Relaxed structures from a DFT study of interstitial Zn at the Ga core of the Frank partial of vacancy type in GaAs (F-43m)

They can include metastable forms and reference structures, such as a clean host or a free molecule. Learned potentials proposed many of the starting structures, and made any amorphous part.

The defect in the dipole's cell (As308Ga308Zn, charge +2), relaxed in r2SCAN:
617
Lattice="21.3215 -21.2769 -1.8854 20.0624 21.2769 1.9412 0 0 16.0337" pbc="T T T"
As 23.957 -11.879 0.046
Ga 26.273 -11.06 0.03
As 26.263 -8.595 0.031
Ga 21.697 -7.748 0.045
Ga 28.503 -7.641 0.045
As 33.039 -7.407 0.019
Ga 7.862 -6.642 0.042
Ga 35.268 -6.198 0.009
As 21.714 -5.302 0.042
As 28.538 -5.224 0
Ga 24.013 -4.539 0.031
As 7.915 -4.173 0.029
As 35.26 -3.669 0.011
Ga 10.277 -3.619 -0.036
Ga 3.357 -2.958 0.028
Ga 37.645 -2.824 0.048
As 24.135 -2.107 0.02
Ga 26.405 -1.222 0.045
As 3.502 -0.475 0.04
As 19.118 -18.329 0.098
Ga 21.504 -17.575 0.096
As 21.583 -15.113 0.072
Ga 23.938 -14.344 0.058
Ga 16.953 -14.082 0.08
As 17.001 -11.621 0.069
Ga 19.346 -10.938 0.061
Ga 12.427 -10.393 0.079
As 19.377 -8.489 0.056
As 12.443 -7.941 0.088
Ga 14.811 -7.383 0.056
As 14.847 -4.953 0.056
Ga 17.191 -4.321 0.06
Ga 30.561 -3.89 0.118
As 17.248 -1.903 0.082
Ga 19.56 -1.165 0.06
Ga 12.7 -0.594 0.088
As 37.74 -0.33 0.054
Ga 29.608 -1.686 0.443
As 12.601 1.738 0.868
Ga 9.468 7.536 1.779
As 7.353 6.165 1.932
As 14.087 7.659 1.914
As 9.518 10.003 1.863
As 16.3 11.035 1.942
Ga 11.661 11.316 1.895
Ga 27.455 -14.31 2.03
As 27.463 -11.806 2.035
Ga 29.675 -10.664 2.01
As 22.826 -8.589 2.049
As 29.752 -8.194 2.036
Ga 25.129 -7.778 2.04
As 25.151 -5.325 2.029
Ga 20.61 -4.447 2.049
Ga 27.411 -4.417 2.019
As 4.505 -3.839 2.03
Ga 6.895 -3.171 2.031
Ga 34.095 -2.893 2.046
As 20.699 -2.012 2.049
Ga 23.006 -1.243 2.029
As 7.175 -0.659 2.02
As 34.095 -0.269 2.046
Ga 4.818 0.31 2.019
As 22.99 1.183 2.039
Ga 25.291 1.963 2.03
As 4.969 2.811 2.007
As 32.174 3.509 2.046
Ga 7.376 3.589 2.015
Ga 34.558 4.07 2.045
As 25.302 4.366 2.021
As 18.534 4.532 2.036
Ga 27.647 4.928 2.026
Ga 20.822 5.31 2.019
As 34.656 6.546 2.021
As 27.726 7.36 2.007
As 20.842 7.748 1.987
Ga 30.1 7.879 2.018
Ga 23.156 8.484 1.991
Ga 16.332 8.59 1.956
As 30.121 10.331 2.003
As 23.184 10.925 1.978
Ga 25.525 11.601 1.986
Ga 18.609 11.872 1.958
As 25.56 14.049 1.975
As 18.631 14.329 1.95
Ga 20.976 15.107 1.963
As 21.045 17.566 1.956
As 22.686 -18.406 2.103
Ga 17.951 -17.475 2.099
As 25.115 -15.154 2.064
As 18.065 -15 2.082
Ga 20.425 -14.272 2.077
As 20.473 -11.809 2.065
As 13.545 -11.321 2.073
Ga 22.806 -11.048 2.053
Ga 15.898 -10.704 2.073
As 15.92 -8.256 2.071
As 8.955 -7.565 2.055
Ga 18.266 -7.614 2.062
Ga 11.303 -6.959 2.062
Ga 31.864 -6.818 2.062
As 18.297 -5.178 2.064
As 11.322 -4.477 2.066
As 31.949 -4.304 2.057
Ga 13.73 -4.111 2.061
As 27.666 -1.968 2.089
As 13.704 -1.717 2.067
Ga 16.078 -1.07 2.07
Ga 38.976 0.47 2.059
Ga 31.915 1.037 2.066
As 16.256 1.321 2.084
Ga 18.52 2.102 2.053
Ga 13.993 5.262 2.118
As 11.572 4.735 2.531
As 12.747 1.497 3.38
As 10.847 6.87 3.657
Ga 12.885 8.28 3.89
As 12.877 10.724 3.907
Ga 15.117 11.793 3.934
As 15.117 14.278 3.914
Ga 17.454 15.142 3.944
As 17.498 17.611 3.94
Ga 26.266 -11.053 4.04
As 26.272 -8.591 4.039
As 12.444 -7.93 4.043
Ga 28.502 -7.603 4.028
As 33.083 -7.485 4.037
Ga 35.273 -6.249 4.048
As 28.513 -5.201 4.026
Ga 24.013 -4.547 4.038
Ga 30.564 -3.892 4.027
As 35.293 -3.72 4.047
Ga 3.356 -2.963 4.025
Ga 29.558 -1.699 4.045
Ga 19.549 -1.157 4.037
As 3.508 -0.48 3.998
Ga 1.176 0.398 3.995
Ga 35.384 0.539 4.046
Ga 21.854 2.028 4.043
Ga 15.041 2.115 4.021
As 8.555 2.604 4.042
As 35.63 3.066 4.042
Ga 3.754 3.645 3.994
As 21.911 4.46 4.031
Ga 24.214 5.204 4.037
Ga 17.43 5.353 4.039
As 31.212 6.953 4.027
Ga 33.575 7.501 4.027
As 24.268 7.63 3.998
As 17.434 7.788 3.98
Ga 26.608 8.277 3.99
Ga 19.732 8.591 3.992
As 26.639 10.71 3.987
As 19.742 11.04 3.97
Ga 29.011 11.254 4.005
Ga 22.072 11.798 3.98
As 22.115 14.254 3.969
Ga 24.472 14.965 3.981
Ga 19.875 18.404 3.953
As 19.981 20.879 3.95
As 19.116 -18.334 4.104
Ga 21.503 -17.579 4.106
As 21.581 -15.117 4.083
Ga 23.936 -14.346 4.071
Ga 16.945 -14.095 4.083
As 23.954 -11.881 4.058
As 16.997 -11.633 4.073
Ga 19.342 -10.944 4.069
Ga 12.431 -10.382 4.06
As 19.372 -8.495 4.065
Ga 21.692 -7.753 4.055
Ga 14.807 -7.363 4.08
Ga 7.853 -6.637 4.059
As 21.712 -5.307 4.051
As 14.836 -4.928 4.088
Ga 17.185 -4.318 4.067
As 7.899 -4.165 4.061
Ga 37.654 -2.834 4.061
As 24.087 -2.111 4.053
As 17.24 -1.9 4.053
Ga 26.322 -1.185 4.065
Ga 12.708 -0.788 4.129
As 37.724 -0.34 4.055
Ga 8.249 0.102 4.144
As 30.549 0.5 4.053
As 26.405 1.182 4.051
As 19.558 1.272 4.083
As 28.741 4.122 4.051
As 15.17 4.509 4.079
Ga 31.125 4.502 4.057
Ga 10.267 -3.643 4.173
Ga 11.026 3.083 4.246
As 10.354 -1.225 4.812
Ga 28.628 1.834 4.805
Ga 9.558 7.3 5.783
As 9.597 9.853 5.825
Ga 29.708 -10.694 5.946
As 7.346 6.133 5.895
As 13.988 7.533 5.924
As 16.268 10.995 5.946
Ga 11.675 11.291 5.921
Ga 27.491 -14.327 6.04
As 27.482 -11.819 6.027
As 29.776 -8.212 5.99
Ga 25.135 -7.773 6.042
Ga 31.885 -6.799 6.022
As 25.15 -5.32 6.042
Ga 27.407 -4.403 6.031
As 31.91 -4.279 6.022
As 4.467 -3.853 6.04
Ga 34.084 -2.928 6.047
As 27.741 -1.964 6.025
Ga 22.924 -1.248 6.037
Ga 4.671 0.333 6.028
As 22.939 1.176 6.043
Ga 25.21 1.944 6.036
As 4.955 2.815 5.997
As 32.162 3.425 6.043
Ga 7.378 3.586 6.014
Ga 34.536 4.039 6.041
As 25.336 4.362 6.026
Ga 27.669 5.067 6.03
Ga 20.805 5.299 6.039
As 34.649 6.523 6.03
As 27.709 7.461 6.017
As 20.851 7.74 5.996
Ga 30.104 7.889 6.026
Ga 16.242 8.528 5.969
Ga 23.164 8.484 6.003
As 30.129 10.34 6.012
As 23.182 10.924 5.989
Ga 25.528 11.582 5.998
Ga 18.583 11.851 5.966
As 25.557 14.035 5.99
As 18.613 14.314 5.952
Ga 20.963 15.098 5.966
As 21.042 17.559 5.957
As 22.698 -18.405 6.113
Ga 17.947 -17.476 6.103
As 25.135 -15.154 6.07
As 18.06 -15 6.089
Ga 20.421 -14.272 6.084
As 20.471 -11.81 6.073
As 13.53 -11.309 6.077
Ga 22.804 -11.045 6.061
Ga 15.89 -10.724 6.076
As 22.829 -8.586 6.056
As 15.915 -8.281 6.072
As 8.969 -7.573 6.061
Ga 18.256 -7.623 6.068
Ga 11.353 -7.089 6.075
As 18.284 -5.19 6.068
As 11.41 -4.663 6.08
Ga 20.594 -4.456 6.053
Ga 13.744 -4.007 6.096
Ga 6.835 -3.172 6.062
As 20.63 -2.022 6.052
As 13.857 -1.564 6.137
Ga 16.205 -1.027 6.08
As 6.926 -0.643 6.081
As 34.139 -0.32 6.051
Ga 38.979 0.464 6.058
Ga 31.953 0.896 6.051
As 16.055 1.376 6.128
Ga 18.385 2.117 6.075
As 18.505 4.544 6.065
Ga 13.894 5.08 6.061
As 12.112 3.431 6.374
As 10.384 -1.19 7.338
Ga 28.612 1.832 7.278
As 10.708 6.844 7.837
Ga 29.579 -1.712 7.865
Ga 26.286 -1.196 7.932
Ga 12.825 8.189 7.928
As 12.876 10.652 7.923
Ga 15.105 11.763 7.949
As 15.137 14.251 7.942
As 17.514 17.606 7.949
Ga 26.279 -11.055 8.032
As 26.281 -8.596 8.036
Ga 28.528 -7.641 7.995
As 33.078 -7.474 8.024
As 28.524 -5.229 8.021
Ga 23.992 -4.546 8.035
As 7.914 -4.173 8.046
Ga 30.57 -3.908 8.022
As 35.299 -3.725 8.049
Ga 10.277 -3.619 7.982
Ga 3.356 -2.959 8.046
As 24.055 -2.111 8.022
Ga 8.336 0.197 7.96
Ga 1.173 0.4 8.032
Ga 35.392 0.535 8.047
As 26.391 1.171 8.021
As 19.566 1.265 8.049
As 8.588 2.81 8.041
As 35.626 3.059 8.041
Ga 3.774 3.647 8.002
As 28.733 4.121 8.019
As 21.92 4.455 8.039
Ga 31.12 4.474 8.034
Ga 24.222 5.197 8.02
As 31.21 6.934 8.028
Ga 33.567 7.506 8.025
As 24.266 7.624 8.016
As 17.436 7.794 7.976
Ga 26.607 8.269 8.04
Ga 19.733 8.591 7.988
As 26.635 10.702 8.015
As 19.736 11.039 7.976
Ga 29.005 11.25 8.012
Ga 22.065 11.794 7.988
As 22.099 14.248 7.978
Ga 24.453 14.955 7.986
Ga 17.462 15.135 7.958
Ga 19.889 18.407 7.961
As 20.006 20.883 7.954
As 19.117 -18.33 8.106
Ga 21.504 -17.574 8.107
As 21.584 -15.113 8.086
Ga 23.94 -14.342 8.07
Ga 16.943 -14.096 8.092
As 23.962 -11.879 8.059
As 16.992 -11.632 8.084
Ga 19.338 -10.947 8.075
Ga 12.424 -10.398 8.094
As 19.366 -8.498 8.071
As 12.441 -7.945 8.104
Ga 21.684 -7.756 8.056
Ga 14.808 -7.385 8.072
Ga 7.861 -6.641 8.059
Ga 35.275 -6.252 8.06
As 21.696 -5.31 8.057
As 14.846 -4.955 8.072
Ga 17.189 -4.323 8.076
Ga 37.659 -2.837 8.063
As 17.242 -1.904 8.101
Ga 19.552 -1.165 8.081
Ga 12.703 -0.594 8.106
As 3.503 -0.474 8.056
As 37.73 -0.343 8.063
As 30.537 0.495 8.052
Ga 21.862 2.023 8.052
As 15.106 4.531 8.108
Ga 17.381 5.361 8.073
Ga 14.953 2.125 8.227
Ga 10.732 4.332 8.158
As 12.601 1.738 8.885
Ga 9.468 7.545 9.791
As 27.481 -2.015 9.932
As 7.357 6.17 9.947
As 14.085 7.662 9.938
As 9.529 10.007 9.879
Ga 11.676 11.311 9.909
Ga 27.455 -14.311 10.043
As 27.462 -11.807 10.044
Ga 29.674 -10.667 10.017
As 29.749 -8.197 10.018
Ga 25.116 -7.795 10.034
Ga 31.864 -6.836 10.007
As 25.112 -5.348 10.041
Ga 27.362 -4.456 10.004
As 31.969 -4.316 9.981
As 4.505 -3.838 10.047
Ga 6.895 -3.171 10.048
As 7.175 -0.658 10.036
Ga 4.818 0.312 10.034
As 4.971 2.813 10.024
Ga 7.377 3.593 10.03
Ga 34.542 4.044 10.038
As 25.303 4.354 10.042
Ga 20.821 5.31 10.04
As 34.644 6.526 10.028
As 27.725 7.348 10.03
As 20.839 7.748 10.006
Ga 30.099 7.867 10.028
Ga 23.154 8.483 10.014
Ga 16.329 8.595 9.977
As 30.12 10.322 10.017
As 23.181 10.925 9.997
As 16.293 11.041 9.967
Ga 25.522 11.602 10.006
Ga 18.604 11.873 9.979
As 25.558 14.049 9.993
As 18.623 14.33 9.972
Ga 20.97 15.107 9.982
As 21.044 17.566 9.974
As 22.684 -18.405 10.117
Ga 17.964 -17.463 10.109
As 25.115 -15.154 10.078
As 18.067 -14.993 10.096
Ga 20.428 -14.27 10.09
As 20.47 -11.811 10.079
As 13.542 -11.331 10.087
Ga 22.802 -11.054 10.063
Ga 15.894 -10.709 10.088
As 22.815 -8.598 10.058
As 15.917 -8.261 10.087
As 8.955 -7.567 10.07
Ga 18.262 -7.618 10.078
Ga 11.304 -6.961 10.078
As 18.292 -5.181 10.081
As 11.323 -4.479 10.083
Ga 20.604 -4.45 10.068
Ga 13.731 -4.112 10.078
Ga 34.118 -2.906 10.052
As 20.689 -2.015 10.071
As 13.707 -1.717 10.087
Ga 22.993 -1.245 10.059
Ga 16.081 -1.069 10.092
As 34.128 -0.296 10.062
Ga 38.976 0.47 10.063
Ga 31.946 0.952 10.051
As 22.99 1.179 10.058
As 16.256 1.323 10.102
Ga 25.296 1.948 10.054
Ga 18.521 2.102 10.074
As 32.154 3.451 10.062
As 18.533 4.532 10.054
Ga 27.649 4.914 10.05
Ga 13.993 5.265 10.139
As 11.571 4.736 10.548
Zn 29.621 -1.719 10.936
As 12.746 1.497 11.397
As 10.846 6.872 11.67
Ga 30.528 -3.882 11.859
Ga 12.887 8.277 11.922
As 12.88 10.72 11.931
Ga 26.26 -11.059 12.044
As 26.255 -8.593 12.042
Ga 28.479 -7.602 11.981
As 33.053 -7.428 12.041
As 28.501 -5.193 12.03
Ga 3.357 -2.961 12.043
Ga 26.389 -1.26 12.049
As 3.507 -0.478 12.014
Ga 1.174 0.4 12.01
Ga 35.429 0.596 12.035
Ga 15.041 2.115 12.039
As 35.641 3.1 12.045
Ga 3.753 3.645 12.01
As 31.21 6.939 12.037
Ga 33.573 7.489 12.037
As 24.27 7.62 12.017
As 17.432 7.788 11.998
Ga 26.609 8.271 12.008
Ga 19.73 8.592 12.011
As 26.639 10.705 12.004
As 19.741 11.04 11.988
Ga 29.011 11.251 12.017
Ga 15.119 11.791 11.973
Ga 22.07 11.799 11.999
As 15.119 14.277 11.974
As 22.115 14.255 11.987
Ga 24.471 14.967 11.998
Ga 17.455 15.142 11.975
As 17.501 17.61 11.965
Ga 19.877 18.405 11.973
As 19.982 20.881 11.962
As 19.117 -18.324 12.121
Ga 21.505 -17.577 12.123
As 21.581 -15.115 12.099
Ga 23.935 -14.348 12.085
Ga 16.954 -14.087 12.1
As 23.948 -11.882 12.07
As 17 -11.627 12.09
Ga 19.345 -10.942 12.085
Ga 12.432 -10.386 12.076
As 19.374 -8.493 12.081
As 12.444 -7.934 12.059
Ga 21.694 -7.754 12.068
Ga 14.808 -7.365 12.097
Ga 7.855 -6.638 12.074
Ga 35.273 -6.205 12.102
As 21.708 -5.309 12.071
As 14.837 -4.928 12.106
Ga 24.003 -4.541 12.054
Ga 17.186 -4.319 12.087
As 7.899 -4.166 12.077
As 35.269 -3.675 12.096
Ga 37.65 -2.826 12.078
As 24.111 -2.111 12.067
As 17.247 -1.9 12.077
Ga 19.56 -1.16 12.067
Ga 12.708 -0.788 12.146
As 37.741 -0.331 12.069
As 30.58 0.43 12.128
As 26.409 1.121 12.06
As 19.562 1.27 12.103
Ga 21.86 2.023 12.063
As 8.555 2.603 12.057
As 28.749 4.066 12.066
As 15.168 4.509 12.098
As 21.913 4.455 12.05
Ga 31.123 4.487 12.067
Ga 24.22 5.19 12.06
Ga 17.428 5.354 12.057
Ga 10.267 -3.644 12.189
Ga 8.249 0.102 12.16
Ga 11.026 3.083 12.262
As 10.353 -1.226 12.828
Ga 28.613 1.777 12.853
Ga 30.162 -1.735 13.371
Ga 9.558 7.285 13.794
As 9.587 9.843 13.838
As 7.341 6.126 13.91
Ga 11.665 11.285 13.934
As 27.434 -11.861 14.045
Ga 29.656 -10.804 13.96
As 29.597 -8.337 14.007
Ga 31.763 -7.291 14.037
Ga 27.412 -4.421 14.05
As 31.751 -3.511 14.025
Ga 4.669 0.331 14.044
As 4.952 2.813 14.014
Ga 7.376 3.581 14.029
As 25.347 4.332 14.043
Ga 27.678 5.04 14.04
As 34.657 6.536 14.047
As 27.713 7.44 14.028
As 13.989 7.529 13.95
As 20.854 7.739 14.011
Ga 30.103 7.887 14.036
Ga 16.244 8.522 13.992
Ga 23.166 8.482 14.018
As 30.128 10.337 14.025
As 23.184 10.923 14.004
As 16.275 10.989 13.973
Ga 25.53 11.583 14.013
Ga 18.588 11.851 13.988
As 25.558 14.035 14.005
As 18.621 14.314 13.976
Ga 20.969 15.1 13.986
As 21.043 17.562 13.977
As 22.692 -18.408 14.131
Ga 17.964 -17.459 14.128
As 25.121 -15.168 14.088
As 18.069 -14.986 14.109
Ga 27.474 -14.36 14.059
Ga 20.428 -14.265 14.102
As 20.475 -11.804 14.09
As 13.535 -11.302 14.095
Ga 22.808 -11.043 14.078
Ga 15.896 -10.718 14.095
As 22.832 -8.584 14.073
As 15.921 -8.276 14.09
Ga 25.137 -7.773 14.057
As 8.97 -7.573 14.076
Ga 18.263 -7.62 14.086
Ga 11.354 -7.09 14.091
As 25.15 -5.32 14.056
As 18.289 -5.186 14.087
As 11.41 -4.663 14.097
Ga 20.6 -4.454 14.074
Ga 13.744 -4.007 14.113
As 4.468 -3.853 14.056
Ga 6.836 -3.172 14.078
Ga 34.125 -2.679 14.064
As 20.664 -2.022 14.079
As 27.73 -1.993 14.051
Ga 22.973 -1.257 14.063
Ga 16.205 -1.028 14.098
As 6.925 -0.643 14.096
As 34.227 -0.169 14.076
Ga 38.985 0.476 14.079
Ga 32.02 0.977 14.114
As 22.949 1.168 14.063
As 16.056 1.374 14.145
Ga 25.23 1.903 14.05
Ga 18.387 2.116 14.09
As 32.176 3.478 14.078
Ga 34.559 4.057 14.064
As 18.506 4.542 14.081
Ga 13.893 5.077 14.083
Ga 20.806 5.297 14.054
As 13.857 -1.564 14.154
As 12.11 3.429 14.391
Ga 28.629 1.816 15.327
As 10.383 -1.19 15.354
As 10.705 6.844 15.854
Ga 12.82 8.192 15.946
As 12.868 10.666 15.942
Ga 8.334 0.196 15.977
Ga 3.767 3.636 16.02
As 28.746 4.117 16.038
Ga 24.226 5.192 16.027
As 31.212 6.962 16.047
Ga 33.574 7.514 16.047
As 24.269 7.62 16.026
As 17.442 7.788 15.992
Ga 26.61 8.266 16.048
Ga 19.737 8.588 16.004
As 26.637 10.699 16.027
As 19.744 11.036 15.993
Ga 29.007 11.249 16.027
Ga 15.106 11.764 15.967
Ga 22.07 11.795 16.003
As 22.106 14.248 15.994
As 15.141 14.257 15.963
Ga 24.458 14.956 16.002
Ga 17.47 15.145 15.976
As 17.506 17.617 15.97
Ga 19.887 18.41 15.979
As 20.006 20.886 15.972
Ga 1.17 0.398 16.052
As 30.576 0.505 16.094
Ga 35.426 0.595 16.122
As 26.408 1.154 16.056
As 19.569 1.264 16.063
Ga 21.865 2.022 16.066
As 8.586 2.809 16.058
As 35.644 3.101 16.079
As 15.109 4.526 16.125
As 21.923 4.454 16.052
Ga 31.127 4.514 16.069
Ga 17.383 5.356 16.089
Ga 14.953 2.122 16.243
Ga 10.732 4.328 16.176
